Simulation summary

Task: estimate the r²SCAN result for a neutral molybdenum-site vacancy (V_Mo) in orthorhombic C₄MoSi₃ (space group Pmm2) (calculated in a cell of 32 atoms).
Answer: density of states within about 0.4 eV of the Fermi level 0.260 states/eV per atom

Task: estimate the HSE06 result for the (010) facet of orthorhombic TaW₃ (space group Immm) (t_film = 4.5 Å) (remark: doubtful: it includes the strain energy of another functional's geometry).
Answer: surface energy 3.45 J/m²

Q: What does HSE06 give for orthorhombic EuIrSn₂ (space group Cmcm) (remark: doubtful: it includes the strain energy of another functional's geometry)?
A: The formation energy is -0.64 eV per atom.

Task: estimate the PBEsol result for tetragonal EuGa₂Zn₂ (space group P4/nmm).
Answer: volume 18.6 Å³ per atom

Task: estimate the vdW-DF-cx result for zinc replacing cobalt (Zn_Co) (site 1 of 2) in monoclinic Co₂LaY (space group C2) (1 of 14 replaced) (remark: doubtful: it includes the strain energy of another functional's geometry).
Answer: substitution energy -0.40 eV

Q: What does r²SCAN give for monoclinic Co₂Fe₄Ti₇ (space group C2/m) (remark: doubtful)?
A: The formation energy is -0.18 eV per atom.

Task: estimate the r²SCAN result for palladium replacing tin (Pd_Sn) in α-PbO2-type O₂Sn (space group Pbcn) (1 of 8 replaced).
Answer: substitution energy 4.60 eV

Task: estimate the HSE06 result for zirconium replacing tantalum (Zr_Ta) in cubic CoSiTa (space group F4̄3m) (1 of 8 replaced) (remark: doubtful: it includes the strain energy of another functional's geometry).
Answer: substitution energy 0.58 eV

Q: What does PBEsol give for platinum replacing cobalt (Pt_Co) (site 1 of 3) in orthorhombic B₄Co₅La₂ (space group Fmmm) (1 of 15 replaced)?
A: The substitution energy is -0.53 eV.

Q: What does BEEF-vdW give for a neutral scandium-site vacancy (V_Sc) (site 2 of 3) in monoclinic Sb₆Sc₅Zr (space group C2/m) (calculated in a cell of 48 atoms)?
A: The density of states within about 0.4 eV of the Fermi level is 0.280 states/eV per atom.

Q: What does HSE06 give for nickel replacing cobalt (Ni_Co) in orthorhombic Co₂La₅Te (space group Fmmm) (1 of 8 replaced)?
A: The density of states within about 0.4 eV of the Fermi level is 0.668 states/eV per atom.

Q: What does PBEsol+DMFT give for the (0001) facet of hexagonal CrIr₃ (space group P6₃/mmc) (t_film = 4.3 Å)?
A: The largest lasting moment of a d shell in the paramagnet is 2.446 μB and the largest instantaneous moment of a d shell is 3.075 μB.